With PBEsol, we obtain for La₃RuGa₂Zn₃ (P6̄2m, No. 189) (remark: doubtful) a transverse speed of sound in a polycrystal of 1.990 km/s.

Calculations on CuAg (P2₁/m, No. 11) with HSE06 yield a transverse speed of sound in a polycrystal of 1.612 km/s and an elastic Debye temperature of 220.1 K.

Calculations on NbPd₆Cu (Amm2, No. 38) with PET-OMat-S (machine-learned potential) yield a transverse speed of sound in a polycrystal of 2.418 km/s and an elastic Debye temperature of 326.2 K.

Calculations on TiV₂Fe (Immm, No. 71) with r2SCAN yield a transverse speed of sound in a polycrystal of 3.732 km/s and an elastic Debye temperature of 528.0 K.

Calculations on Pt4NiHg (P4/mmm) with LDA yield a transverse speed of sound in a polycrystal of 1.729 km/s and an elastic Debye temperature of 238.1 K.

With r2SCAN, we obtain for Rb₂LaInO₄ (P2/m, No. 10) (at the lattice parameters of Rb₂LaYO₄) a transverse speed of sound in a polycrystal of 2.473 km/s and an elastic Debye temperature of 310.8 K.

With r2SCAN, we obtain for Fe₂NiB₃ (R32, No. 155) (at the lattice parameters of Fe₂RuB₃) a transverse speed of sound in a polycrystal of 3.410 km/s and an elastic Debye temperature of 551.0 K.

With r2SCAN, we obtain for Mn₂Ru₃Pt₂Ni₃ (P4/mmm, No. 123) (remark: doubtful) a transverse speed of sound in a polycrystal of 2.926 km/s and an elastic Debye temperature of 411.2 K.

With PET-OMat-S (machine-learned potential), we obtain for PtNi₃S₆ (R3̄, No. 148) (R3̄ chemical order, 50% hetero-pairs) a transverse speed of sound in a polycrystal of 2.622 km/s and an elastic Debye temperature of 350.5 K.

With r2SCAN, we obtain for Sr₂AuGa (Amm2, No. 38) a transverse speed of sound in a polycrystal of 1.425 km/s and an elastic Debye temperature of 152.5 K.

Calculations on ThSeF₂ (Pmmn, No. 59) with PBEsol yield a transverse speed of sound in a polycrystal of 2.289 km/s and an elastic Debye temperature of 297.6 K.

Calculations on Ba₂PdNiSb₂ (P6̄m2, No. 187) with r2SCAN yield a transverse speed of sound in a polycrystal of 1.885 km/s and an elastic Debye temperature of 203.8 K.

With PBEsol, we obtain for L10 RhMn (P4/mmm, No. 123) a transverse speed of sound in a polycrystal of 3.626 km/s and an elastic Debye temperature of 513.1 K.

With PBEsol, we obtain for Sc₄WMn₅ (P4/mmm, No. 123) a transverse speed of sound in a polycrystal of 2.849 km/s and an elastic Debye temperature of 383.6 K.

With PBEsol, we obtain for Mn2PtNiN (P4/mmm) (at 10 GPa) a transverse speed of sound in a polycrystal of 2.888 km/s and an elastic Debye temperature of 437.6 K.

With PBEsol, we obtain for CaLaGaGe (Amm2, No. 38) a transverse speed of sound in a polycrystal of 2.567 km/s and an elastic Debye temperature of 287.8 K.

With r2SCAN, we obtain for Y₂AlSi (Amm2, No. 38) a transverse speed of sound in a polycrystal of 3.715 km/s and an elastic Debye temperature of 427.0 K.

Calculations on Pb2STe (R-3m) with r2SCAN yield a transverse speed of sound in a polycrystal of 1.898 km/s and an elastic Debye temperature of 200.9 K.

Calculations on Hf2SnGeO8 (Cmmm) (on the lattice of Hf2TiGeO8) with r2SCAN yield a transverse speed of sound in a polycrystal of 3.683 km/s and an elastic Debye temperature of 549.2 K.

Calculations on HfTi₂Cr₂N₅ (R3m, No. 160) (R3m chemical order, 30% hetero-pairs) with MACE-MPA-0 (machine-learned potential) (remark: not the ground state) yield a transverse speed of sound in a polycrystal of 3.860 km/s and an elastic Debye temperature of 603.0 K.

Calculations on Ru2RhCo4Ni (P4/mmm) with rVV10 (remark: doubtful) yield a transverse speed of sound in a polycrystal of 3.485 km/s and an elastic Debye temperature of 501.0 K.

With LDA, we obtain for KCs3I4 (Cmmm) a transverse speed of sound in a polycrystal of 1.181 km/s and an elastic Debye temperature of 107.8 K.

With PET-OMAD-S (machine-learned potential), we obtain for La₃GeS₂ (C2/m, No. 12) (atomic ordering with C2/m symmetry) a transverse speed of sound in a polycrystal of 1.931 km/s and an elastic Debye temperature of 217.1 K.

Calculations on ZnAl₂SnN₄ (Pm, No. 6) with PBEsol yield a transverse speed of sound in a polycrystal of 4.099 km/s and an elastic Debye temperature of 595.8 K.

Calculations on ordered Ba₀.₂₅Ca₀.₇₅Se (I4/mmm, No. 139) with PET-OMAD-S (machine-learned potential) yield a transverse speed of sound in a polycrystal of 2.578 km/s and an elastic Debye temperature of 279.9 K.

Calculations on Sr₄As₂ClBr (P1̄, No. 2) (atomic ordering with P1̄ symmetry) with MACE-MPA-0 (machine-learned potential) yield a transverse speed of sound in a polycrystal of 2.039 km/s and an elastic Debye temperature of 210.4 K.

With r2SCAN, we obtain for MgIr₂Sn₂ (Pmmn, No. 59) a transverse speed of sound in a polycrystal of 2.276 km/s and an elastic Debye temperature of 285.2 K.

With r2SCAN, we obtain for MnGa₂S₂Se₂ (P1, No. 1) a transverse speed of sound in a polycrystal of 2.327 km/s and an elastic Debye temperature of 269.0 K.

With PBEsol, we obtain for CrS (P6₃/mmc, No. 194) (remark: not the ground state) a transverse speed of sound in a polycrystal of 3.830 km/s and an elastic Debye temperature of 528.9 K.

Calculations on Ba₂AcLaO₄I₂ (Cm, No. 8) with MACE-MPA-0 (machine-learned potential) yield a transverse speed of sound in a polycrystal of 1.630 km/s and an elastic Debye temperature of 178.8 K.

Calculations on SrN₆ (P2₁/m, No. 11) with r2SCAN yield a transverse speed of sound in a polycrystal of 2.297 km/s and an elastic Debye temperature of 317.0 K.

With r2SCAN, we obtain for Y2ScAlN4 (Cmmm) a transverse speed of sound in a polycrystal of 4.873 km/s and an elastic Debye temperature of 689.4 K.